According to r2SCAN on HSE06 geometries, a pair made of the O self-interstitial and substitutional Ge on the La site in hexagonal La2O3 (space group P-3m1, No. 164) (q = 0, S = 1/2, approximately C1 symmetry) (remark: this charge is never the stable one) has a sum of Ge atomic spin populations of 0.00 electrons, a sum of La atomic spin populations of 0.00 electrons and a sum of O atomic spin populations of 1.00 electrons.
According to DD-PBE0 on HSE06 geometries, a pair made of substitutional Si on the Ge site and substitutional Hf on the Ge site in quartz-type GeO2 (q = +1, S = 1/2, approximately C1 symmetry) (remark: HSE06, which gave the structure, may spread the hole too far) has a sum of Ge atomic spin populations of 0.00 electrons, a sum of Hf atomic spin populations of -0.01 electrons, a sum of O atomic spin populations of 1.03 electrons and a sum of Si atomic spin populations of -0.02 electrons.
According to PBEsol on HSE06 geometries, a pair made of substitutional Nb on the Zr site and substitutional Ge on the Zr site in m-ZrO2 (q = 0, S = 1/2, approximately C1 symmetry) (remark: this charge is never the stable one) has a sum of Ge atomic spin populations of 0.42 electrons, a sum of Nb atomic spin populations of 0.02 electrons, a sum of O atomic spin populations of 0.49 electrons and a sum of Zr atomic spin populations of 0.07 electrons.
At the PBEsol on HSE06 geometries level, a pair made of a single vacancy and a substitutional In dopant in Ge-I (at the experimental lattice, charge -2, S = 1/2, approximate C2h symmetry) (remark: probably depends on the cell's size; sensitive to the k-mesh) shows a sum of Ge atomic spin populations of 0.99 electrons and a sum of In atomic spin populations of 0.01 electrons.